When Zr$_{3}$RhAl$_{3}$ [Cmcm] is calculated with r2SCAN, the unscreened free-electron (Drude) plasma energy is 3.66 eV, the minimum unscreened plasma energy over polarizations is 2.31 eV, the energy of the lowest plasmon mode is 16.72 eV, the plasmonic quality factor −ε$_{1}$/ε$_{2}$ at 633 nm is 0.00, the solar-weighted absorptance of an optically thick sample is 44 % and the T$_{lum}$ (film thickness 10 nm) is 28 %.